DFT results

compound, symmetry, system, method, real part of the complex refractive index at 589 nm with excitonic effects, measured
Ba2MgF6, I4/mmm, "+1.5% biaxial strain in the (001) plane, other dimensions held", HSE06+BSE, 1.613, -
w-AlN, -, "+2% uniaxial strain along [0001], other dimensions held", HSE06+BSE, 2.242, "unstrained AlN (wurtzite, P63mc): refractive index 2.1 (at 555 nm, 300 K)"